According to optB88-vdW, the BiCaBaBr(101̄1) surface in R3̄m (4.5 Å slab) has an E_vac − E_VBM of 4.48 eV.

According to hybrid DFT (HSE06), RhLa₂CaS₂O₄ in P1̄ (remark: doubtful: it includes the strain energy of another functional's geometry) has an E_f of -2.29 eV atom⁻¹.

According to optB86b-vdW, IrCu8 in I4/mmm (remark: doubtful: it includes the strain energy of another functional's geometry) has an E_f of 0.05 eV atom⁻¹.

According to DFT (r2SCAN), PtCo₂ in I4/mmm has a V/N of 12.4 Å^3/atom.

At the DFT (PBEsol) level, ordered Cd₀.₂₅Zn₀.₇₅S₀.₇₅Se₀.₂₅ in Pmm2 shows a calculated largest gap near E_F of 1.400 eV and a calculated energy gap between occupied and unoccupied states of 1.400 eV.

At the hybrid DFT (HSE06) level, La_Ta in C15 Co₂Ta in Fd3̄m (1/8 substitution) shows a mean density of states in a window of roughly ±0.4 eV centred on E_F of 0.472 states/eV per atom, a spin polarization P close to the Fermi level of -7.17 %, a total spin magnetic moment of the cell of 33.83 μ_B and a maximum local spin moment of 2.215 μ_B.

At the hybrid DFT (HSE06) level, the AuCs₅As₂(112̄0) surface in R3̄m (6.1 Å slab) shows a calculated band-gap energy of 0.32 eV.

At the DFT (LDA) level, Cd_Ag (4-fold site) in Al₄ZnAg₃Sr₂ in C222 (1/9 substitution) shows a mean density of states in a window of roughly ±0.4 eV centred on E_F of 0.464 states/eV per atom.

At the r2SCAN+rVV10 level, neutral V_Cs in CrCsSe₂ in R3̄m (supercell size: 52 atoms) shows a total spin magnetic moment of the cell of 38 μ_B and a maximum local spin moment of 3.181 μ_B.

At the HLE16 level, the (111) surface of Sc2CrH6 in Fm-3m (11.2 Å film) shows an EA of 3.28 eV.

According to PET-OMat-S (machine-learned potential), Mg3Ir2PtIn3 in P-62m has a V/N of 18.3 Å^3/atom.

According to DFT (PBEsol), neutral v_V in Au₂Pd₅V in I4/mmm (32-atom simulation cell, with respect to the elemental phases) (remark: doubtful: it relaxed to a cell whose proportions differ from the given one's by over 8%) has an E_f of 2.27 eV.

At the DD-r2SCANH level, HfCu₂Br₆ in R3̄ shows a calculated largest gap near E_F of 3.213 eV and a calculated energy gap between occupied and unoccupied states of 3.213 eV.

At the hybrid DFT (HSE06) level, Zn₃Cu₂Rh₂ in R3̄m shows a mean density of states in a window of roughly ±0.4 eV centred on E_F of 0.337 states/eV per atom, a polycrystalline shear modulus in the Voigt-Reuss-Hill approximation of 44.03 GPa, a Young's modulus (Voigt–Reuss–Hill average) of 120.0 GPa, a C11 of 252.3 GPa, a C12 of 108.0 GPa and a C13 of 88.77 GPa.

At the hybrid DFT (HSE06) level, the PdLiKCl₆(112̄0) surface in P312 (6.3 Å slab) shows a calculated band-gap energy of 3.28 eV.

At the hybrid DFT (HSE06) level, Hf₄NO in P2₁/c shows a mean density of states in a window of roughly ±0.4 eV centred on E_F of 0.326 states/eV per atom.